Within DFT-r2SCAN, K₂Mg₂TeO₆(0 0 1) surface (space group C2/m) is found to have a valence band maximum below the vacuum level of 2.06 eV.

Within r²SCAN+rVV10, Hg2Te (space group P-4m2) is found to have a crystal density of 9.42 g/cm3, a decomposition energy ΔE_d (compound minus competing phases) of 94 meV/atom, a cohesive energy of 1.34 eV per atom and a DOS at E_F of 0.35 per eV per atom.